## Mg₆CuCaO₈ [P4/mmm, #123]
r2SCAN+U results
plasma frequency: 1.29 eV
rms Fermi velocity: 4.00 ×10⁵ m/s
resistivity times mean free path: 121 ×10⁻¹⁶ Ω m²
lowest plasma frequency: 0.17 eV
highest plasma frequency: 1.58 eV
resistivity times mean free path along best axis: 81.3 ×10⁻¹⁶ Ω m²

## In₂Cu₂Mg [P3̄m1, #164]
r2SCAN results
plasma frequency: 5.81 eV
rms Fermi velocity: 11.6 ×10⁵ m/s
resistivity times mean free path: 17.3 ×10⁻¹⁶ Ω m²
lowest plasma frequency: 5.60 eV
highest plasma frequency: 6.21 eV
resistivity times mean free path along best axis: 15.4 ×10⁻¹⁶ Ω m²

## Ge₃As₄ [P4̄3m, #215]
r2SCAN results
nearest neighbours (Ge–As): 2.47 Å

## Ga₃PtPdBa [Cmcm, #63]
r2SCAN results
volume: 23.0 Å³/atom

## Pa₂SrS₆ [P3̄1m, #162]
r2SCAN+rVV10 results
energy above hull: 17 meV/atom
cohesive energy: 5.71 eV/atom
density: 4.82 g/cm³
formation energy with spin-orbit coupling: -1.934 eV/atom

## V₆O₁₁F [P1, #1]
r2SCAN+U results
energy above hull: 7 meV/atom
density: 4.59 g/cm³

## Mn₃Cs₂Cl₈ [C2/m, #12]
r2SCAN+U+rVV10 results
mean Bader basin volume (Cs): 38.1 Å³
mean Bader basin volume (Mn): 11.5 Å³
mean Bader basin volume (Cl): 31.6 Å³

## CH₇N₇O₄ [P1̄, #2]
r2SCAN + SOC results
valence spin splitting: 0.00 meV
valence spin splitting coefficient α: 0.00 eV Å
conduction spin splitting: 0.00 meV
conduction spin splitting coefficient α: 0.00 eV Å

## Ga₂Ni₂Ti [Pmmn, #59]
r2SCAN results
states at the Fermi level: 0.41 per eV per atom

## TiMnNi2Ir2Al2 [P-4m2]
r2SCAN results
electrons per atom (filled shells, Ti 3d): 2.9
band centre from the Fermi level (filled shells, Ti 3d): -3.16 eV
electrons per atom (filled shells, Mn 3d): 5.6
band centre from the Fermi level (filled shells, Mn 3d): -3.14 eV
electrons per atom (filled shells, Ni 3d): 8.8
band centre from the Fermi level (filled shells, Ni 3d): -2.48 eV

## Pd₂Co₂Ti₃As₄ [Pm, #6]
r2SCAN results
electrons per atom (filled shells, As 4s): 1.6
band centre from the Fermi level (filled shells, As 4s): -12.14 eV
electrons per atom (filled shells, As 4p): 3.8
band centre from the Fermi level (filled shells, As 4p): -4.29 eV

## C₁₁H₁₀ClN₃O [P1̄, #2]
r2SCAN+rVV10 shifted to the HSE06 gap results
refractive index at 589 nm (at 48° from a): 1.57
refractive index at 589 nm (at 22° from b): 1.86
refractive index at 589 nm (at 46° from a): 2.08

## PdBaTe [P6₃/mmc, #194]
r2SCAN+rVV10 results
mean electron mass: 0.58 m_e

## Ni₉Ge₂S₂ [I4̄m2, #119]
r2SCAN results
volume: 11.9 Å³/atom

## K3USi2O8 [P-3m1]
HSE06 results
theoretical band gap: 4.00 eV

## NaClF₅ [Cmcm, #63]
r2SCAN results
quadrupole coupling size (Cl): 93.1 MHz
highest NQR line (Cl): 46.6 MHz

## NpLiRbTe₃ [Cmcm, #63]
r2SCAN+rVV10 shifted to the HSE06 gap results
theoretical onset above band gap: 0.08 eV
onset of direct absorption at 10 per μm: 1.72 eV
direct absorption at 589 nm: 17 per μm
efficiency of an ideal solar cell 0.5 μm thick by direct absorption: 29.7 %

## RhCuB [Fdd2]
r2SCAN results
interband ε2 (3 eV): 14
interband ε2 (5 eV): 9.4

## K₇O₂I₃ [Cmmm, #65]
r2SCAN + SOC results
valence spin splitting: 0.00 meV
valence spin splitting coefficient α: 0.00 eV Å
conduction spin splitting: 0.00 meV
conduction spin splitting coefficient α: 0.00 eV Å

## Sr2Ni2GeN [Immm]
r2SCAN results
bulk modulus: 78 GPa

## Sr₂ZnNi₂P₄O₁₆ [P1, #1]
r2SCAN+U results
field gradient Vzz (Zn): 6.02 ×10²¹ V/m²
field gradient's asymmetry (Zn): 0.40
quadrupole coupling size (Zn): 17.7 MHz
highest NQR line (Zn): 5.17 MHz

## Hf₃Ba₂O₈ [C2/m, #12]
r2SCAN shifted to the HSE06 gap results
onset of direct absorption at 1 per μm: 6.03 eV
theoretical onset above band gap: 0.33 eV
onset of direct absorption at 10 per μm: 6.51 eV
direct absorption at 589 nm: 0.00 per μm
efficiency of an ideal solar cell 0.5 μm thick by direct absorption: 0.0 %

## AgLa₄GeN [Cmcm, #63]
r2SCAN results
mean Bader charge (La): 1.39 e
mean Bader charge (Ag): -1.75 e
mean Bader charge (Ge): -1.96 e
mean Bader charge (N): -1.83 e

## C11H9Cl2N3O [P-1]
r2SCAN+rVV10 results
electrons per atom (filled shells, N 2p): 3.5
band centre from the valence band top (filled shells, N 2p): -3.73 eV
electrons per atom (filled shells, Cl 3p): 5.0
band centre from the valence band top (filled shells, Cl 3p): -2.92 eV